DFT results

When Pb3Zn3WO6(PO4)2 in P321 is calculated with r2SCAN, the field gradient Vzz (W) is -0.56 ×10²¹ V/m², the field gradient's asymmetry (W) is 0.00, the field gradient Vzz (P) is -1.86 ×10²¹ V/m² and the field gradient's asymmetry (P) is 0.00. We ran r2SCAN+rVV10 on Y2Cs2Te3Se in No. 156 and found that its field gradient Vzz (Se) is -2.60 ×10²¹ V/m² and its field gradient's asymmetry (Se) is 0.00. We ran r2SCAN on Al2GaMg2 in No. 65 and found that its field gradient Vzz (Mg) is -0.23 ×10²¹ V/m², its field gradient's asymmetry (Mg) is 0.87, its quadrupole coupling size (Mg) is 1.10 MHz, its highest NQR line (Mg) is 0.296 MHz, its field gradient Vzz (Ga) is 3.82 ×10²¹ V/m² and its field gradient's asymmetry (Ga) is 0.17. We ran r2SCAN on Ru2ZrGa in P4/mmm and found that its field gradient Vzz (Ru) is -4.75 ×10²¹ V/m², its field gradient's asymmetry (Ru) is 0.00, its quadrupole coupling size (Ru) is 52.9 MHz, its highest NQR line (Ru) is 15.9 MHz, its field gradient Vzz (Zr) is 0.44 ×10²¹ V/m² and its field gradient's asymmetry (Zr) is 0.00.